Calculated properties

PbBrF [P4/nmm] by HSE06 => calculated electronic band gap 3.5 eV
CePPt [P63/mmc] by r2SCAN => calculated electronic band gap 0.0 eV
BrIrTe [C2/m] by G0W0 with spin-orbit coupling => calculated electronic band gap 1.4 eV
Be3O4Sr [P-62c] by DD-r2SCANH with spin-orbit coupling => calculated electronic band gap 7.4 eV
CoFe2Lu [R-3m] by r2SCAN => calculated electronic band gap 0.0 eV
double perovskite AgAsCl6Cs2 by HSE06 => calculated electronic band gap 2.0 eV
F6LuY [P-6m2] by HSE06 => calculated electronic band gap 9.9 eV
Rh2SnTi [Fm-3m] by PBE => calculated electronic band gap 0.0 eV